Formula; Symmetry; System; Method; Remark; Highest zone-center phonon [cm-1]
CuPdAsO; No. 129; -; MACE-MPA-0 (machine-learned potential); without LO-TO splitting; 449
Ca3CoC4; C2/m; +1% biaxial strain in the (100) plane, other dimensions held; PET-OMat-S (machine-learned potential); "doubtful: it relaxed to a cell whose proportions differ from the given one's by over 8%; without LO-TO splitting"; 1629